Calculated properties

| Crystal | Case | Method | Result |
|---|---|---|---|
| gaseous [ZnCl2]2 | - | PBE0-D3(BJ) | shortest Zn-Cl distance, centre to ligand 2.091 Å; r_max(Zn–Cl), central atom to ligand 2.279 Å; intrinsic atomic orbital charge on the central Zn 1.36 e; Bader charge of the central Zn atom 1.15 e; distance between the two central atoms 3.105 Å |
| gaseous ZnCl2(PMe3) | name: dichloro(trimethylphosphine)zinc | ωB97X-D3(BJ) | minimum center–ligand bond length r(Zn–Cl) 2.156 Å; longest Zn–Cl distance from the central atom to a ligand 2.173 Å; Zn–P separation 2.382 Å; Cl-Zn-Cl bond angle 140 °; smallest angle between Zn–Cl and Zn–P bonds at the same Zn atom 104 °; max. bond angle Cl-Zn-P 116 ° |